{"compound": "free-standing HfO₂ slab (parent phase: cubic Fm-3m, orientation: (110), cation layers: 8)", "system": "after adsorption of 3 H₂O per 36 Å² on each of the two surfaces", "method": "one-shot HSE06 on r²SCAN+rVV10 orbitals and geometries", "remark": "not checked against measurements; the film left that phase as it relaxed, and what it became depends on the search; some molecules are loosely bound and turn easily; sensitive to the arrangement of H; the k-mesh can miss a band edge", "surface ionization potential on the side where the vacuum level lies higher [eV]": 8.00, "ionization energy of the surface with the lower vacuum level [eV]": 6.58, "electron affinity of the surface with the higher vacuum level [eV]": 2.11, "EA (lower-vacuum-level face) [eV]": 0.68, "computed bandgap (counting any surface states) [eV]": 5.89}
{"compound": "t-Hf₀.₅Zr₀.₅O₂ (001) slab in vacuum (P42/nmc, 7 cation layers)", "system": "Miller indices referred to a 3.6 × 3.6 × 5.2 Å cell, alternating Hf and Zr planes, clean surface", "method": "r²SCAN+rVV10", "remark": "not checked against measurements; the k-mesh can miss a band edge", "mean ionization potential (IP) of the top and bottom surfaces [eV]": 7.61, "average electron affinity (EA) of the top and bottom surfaces [eV]": 3.55, "computed bandgap (counting any surface states) [eV]": 4.06}
{"compound": "unsupported 8-cation-layer (110) slab cleaved from ferroelectric o-ZrO₂ (Pca21)", "system": "P ∥ c, 2 × (O → 2 F) per face, 37 Å² cell", "method": "r²SCAN+rVV10", "remark": "the same calculation in HSE06 missed its lab check; the k-mesh can miss a band edge", "bulk-referenced ionization potential (average of the two surfaces) [eV]": 9.49}